α-trisilicon tetranitride (space group P31c), point defect Mn_i / hybrid DFT (HSE06) (remark: a lower state may be missing; this method missed its lab check) / highest stable charge: 2 e / lowest stable charge: -4 e
tungstenite (tungsten(IV) sulfide) (space group P6_3/mmc), point defect Rh_W / r2SCAN+rVV10 with HSE06 band edges / highest stable charge: 1 e